formula & symmetry & system & theory & remark & result \\
\hline
H-transfer step from adsorbed CH2NCH to the Cu(111) surface, CH2NCH* → CH2NC* + H* & - & - & RPBE//rev-vdW-DF2 & not checked against measurements & Δ_rE for separately adsorbed species -0.10 eV \\
perovskite CaTiO3 with 6 Ti replaced by Zr in a supercell of 8 formula units & - & space group P21, single quasi-random configuration, relaxed stress-free cell, referred to pseudocubic axes a ≤ b ≤ c & r2SCAN+rVV10 & not checked against measurements & a 3.952 Å; cell length b 3.952 Å; cell parameter along the c axis 3.971 Å; cell volume per formula unit 62.00 Å3; mean interoctahedral B–X–B bond angle 146.7 degrees; largest deviation of α, β or γ from 90° 1.8 degrees \\
AlF3 (amorphous) & - & reaction Al* + 3 F* + H(Me2amd)(g) → Al vacancy + AlF2(Me2amd)(g) + HF(g) (Me2amd = N,N'-dimethylacetamidinate) at a top Al atom (originally bonded to 5 F), lateral cell area of 1.39 nm² & RPBE//r2SCAN+rVV10 & r2SCAN+rVV10 missed its lab check on which materials etch; one site of one small amorphous model & net reaction energy per atom removed 2.18 eV \\
180° domain wall on the (11-20) plane in wurtzite Al0.750Y0.250N & - & armchair domain wall, single random-alloy snapshot (240 sites) & LDA on r2SCAN+rVV10 geometries & not checked against measurements & domain wall energy density 230 mJ/m² \\
AlClF2* dissociation to AlF2* + Cl* on the CoAl(110) surface exposing both Al and Co & - & - & optB88-vdW//rev-vdW-DF2 & this method puts whole depositions too far uphill & Δ_rE for separately adsorbed species -0.16 eV \\
cubic yttria & Ia-3, no. 206 & interstitial palladium, at the chemical-potential limit giving the lowest formation energy, Δμ(Pd) = 0 eV (elemental reference) & r2SCAN with HSE06 band edges & a lower state may be missing; an unsure finite-size correction; not checked against measurements & E_form at the VBM (q = +4) -3.29 eV; E_form at the VBM (q = +3) -2.50 eV \\
gaseous Ni(NH2)⁺ & - & triplet, cation of: amidonickel & ωB97X-D3(BJ) & - & energy of zero-point vibrations 0.653 eV \\
amorphous Al2O3 film surface with an areal OH density of 7.2/nm² & - & reaction C4H10O3P* + H2 → BuPO3H2 + H* at a full inhibitor layer of butylphosphonic acid (bound by BuPO3H2 + OH* → PC4H10O3* + H2O; 5.4 per nm²), lateral cell area: 1.11 nm² & ωB97M-V//r2SCAN+rVV10 & r2SCAN+rVV10 missed its lab check on layers' densities and losses; one patch of a glass that a learned potential made; the reference surface relaxed to a lower form; the slab has a lower form & reaction energy from the separated reactants to the adsorbed products 1.64 eV \\
gaseous Fe2(CO)6(S2) & - & from the crystal with space group P-1, 2 formula units per primitive cell & rev-vdW-DF2 & - & permanent electric dipole moment (μ) 2.14 D; harmonic frequency of the softest vibrational mode 23 1/cm; average iron–carbon bond length 1.769 Å; average iron–sulfur bond length 2.238 Å; mean bridged Fe-Fe distance 2.549 Å \\
the second transition state in the aqueous cleavage of the Ga-Sb bond of GaCl2(H2O)-SbH2 (a cluster model of GaSb) by HF & - & 3 further explicit waters, etchant at 1 mol/L, a path on which the metal first binds the new group; at this point: H transfer & B3LYP-D4/C-PCM & - & d(Ga–Sb) for the bond to the leaving group 2.620 Å; magnitude of the unstable-mode frequency 502 1/cm \\
monoclinic zirconium dioxide & - & chromium-on-zirconium substitution, net magnetization 1 μB (q = +1), 2 μB (q = 0) & HISS & such values missed their lab check & emission FWHM at 0 K for electron capture in charge state +1 0.60 eV \\
bare AlN(10-10) & - & C atom (bonded to 3 H and C; one of 2 alike) of intact adsorbed iPrOH, coverage 1.08 per nm² & r2SCAN ΔSCF on r2SCAN+rVV10 geometries & not checked against measurements; at best metastable, as a reacted form is lower & core-level C 1s binding-energy shift (relative to C bonded to 3 H and C in gaseous iPrOH) -0.16 eV; initial-state part of the C 1s shift (relative to C bonded to 3 H and C in gaseous iPrOH) 1.14 eV; final-state (screening) part of the C 1s shift (relative to C bonded to 3 H and C in gaseous iPrOH) -1.30 eV \\